Simulation summary

Q: What does PBEsol give for BiPTe2S4 (space group P1)?
A: The volume is 27.3 Å³/atom.

Task: estimate the r2SCAN result for NbZrN2 (space group P-6m2).
Answer: ρ_calc 7.797 g/cc, average nearest-neighbor distance 2.232 Å, unit cell dimension a 3.060 Å, length of lattice vector c 5.573 Å and mean distance d_avg of the 6 nearest atoms from the Nb site 2.214 Å